Simulation summary

r2SCAN meta-GGA gives a (110) film of Cr3Pd2 (~8 Å thick, outermost Cr replaced by V) a density of states within about 0.2 eV of the Fermi level of 0.900 states/eV per atom.

r2SCAN meta-GGA predicts that a (10-10)-oriented Ba2MgSn6 surface [P-3m1] (film thickness 6.0 Å) (remark: doubtful) has a density of states within about 0.2 eV of the Fermi level of 0.389 states/eV per atom.